MnFe₂Si [Fm3̄m] was studied in DFT-r2SCAN (remark: not the ground state; doubtful), where its elastic constant C11 equals 148.6 GPa, its elastic constant C12 equals 154.5 GPa and its elastic constant C44 equals 149.4 GPa.
W₂MoCrN₄ [P3m1] ((101̄0) plane strained biaxially by +2%) was studied in DFT-PBE (remark: doubtful), where its density of states within about 0.2 eV of the Fermi level equals 0.492 states/eV per atom, its energy relative to the unstrained cell equals 17.39 meV/atom and its mean in-plane stress, positive in tension equals 13.94 GPa.
SiTi [I4̄m2] was studied in DFT (LDA), where its volume equals 15 Å³ per atom.
Within DFT-PBE, Sc₂Co₇B₃ [P6/mmm] is found to have a largest spin moment on one atom of 1.600 μB.
Within DFT-r2SCAN, GaAs [P63/mmc] is found to have a density of states at the Fermi level of 0.380 states/eV per atom.
GeSc₂Se₂Te₂ [I4̄m2] was studied in PET-OMAD-S (machine-learned potential), where its lowest optical phonon at the zone centre (negative if imaginary) equals -44.97 cm⁻¹.
Within DFT-HSE06, a 2D form of Bi₂InSbTe₆ (in-plane εxx = εyy = +2%) is found to have a theoretical band gap of 1.0 eV.
CdZrBi₂ [R3̄m] was studied in DFT-PBE, where its density of states within about 0.2 eV of the Fermi level equals 0.470 states/eV per atom and its mean Fermi velocity equals 6.322 10⁵ m/s.
TiCrAlC [P3̄m1] ((0001) plane strained biaxially by -2%) was studied in DFT-PBE, where its volume equals 12 Å³ per atom.
Within DFT-PBE, PtPdSi [P-62m] (-1.5% biaxial strain in the (0001) plane) is found to have a volume of 15 Å³ per atom.
Within DFT-PBE, HfSn3O8 [P-4m2] (at 4 GPa) is found to have a volume of 11 Å³ per atom.
Within PBE+D3(BJ), MoReS₄ [P6̄m2] (under an applied pressure of 2 GPa) is found to have a density of states within about 0.2 eV of the Fermi level of 0.526 states/eV per atom.
Within DFT-r2SCAN, Li₂WNi₃O₈ [P6₃mc] is found to have a largest spin moment on one atom of 1.190 μB.
Zr2NbN3 [I4/mmm] (+1% uniaxial strain along [001]) was studied in DFT-PBEsol, where its density of states within about 0.2 eV of the Fermi level equals 0.403 states/eV per atom.
cesium hexaiodostannate(IV) (Cs₂SnI₆) [Fm3̄m] (-2.25% [111] uniaxial strain) was studied in DFT-PBE (remark: doubtful: the gap is so narrow that the bands may be inverted), where its electron effective mass equals 0.24 electron masses.
NbZr3O8 [P-4m2] (-3% biaxial strain in the (001) plane) was studied in DFT-PBE (remark: doubtful), where its density of states within about 0.4 eV of the Fermi level equals 0.272 states/eV per atom.
Within PET-OMAD-S (machine-learned potential), VPt₂Si₃ [Pmc2₁] is found to have a bulk modulus of 185 GPa.
Ti₄ZnSiC₂ [P6̄m2] was studied in DFT-r2SCAN, where its density of states within about 0.2 eV of the Fermi level equals 0.419 states/eV per atom.
NbMo [Pm3̄m] was studied in DFT-PBE, where its density of states within about 0.2 eV of the Fermi level equals 0.587 states/eV per atom, its mean Fermi velocity equals 8.372 10⁵ m/s, its shear modulus (Hill average) equals 80.41 GPa, its Young's modulus (Hill average) equals 214.6 GPa, its elastic constant C11 equals 377.1 GPa and its elastic constant C12 equals 135.4 GPa.
Within DFT-PBE, InAuO [Cmme] is found to have a density of 8.408 g/cm³, a mean distance to the nearest neighbour of 2.157 Å, a lattice constant a of 6.403 Å, a lattice constant b of 8.471 Å, a lattice constant c of 4.775 Å and a mean distance from the Au site to its 2 nearest neighbours of 2.034 Å.
Within MACE-MPA-0 (machine-learned potential), HfSnS₄ [P4̄m2] (under an applied pressure of 1.5 GPa) is found to have a volume of 21 Å³ per atom.
Within DFT-r2SCAN, Ba2TiNbO6 [Fm-3m] is found to have a density of states within about 0.2 eV of the Fermi level of 0.232 states/eV per atom.
Within PBEsol+D3(BJ), dicopper tin trisulfide (Cu₂SnS₃) [Cm] (Cm-type ordering) is found to have a theoretical band gap of 0.0 eV.
Within DFT-r2SCAN, a 2D form of indium(II) sulfide (InS) (in-plane εxx = εyy = +6%) is found to have an electron affinity of 5.0 eV.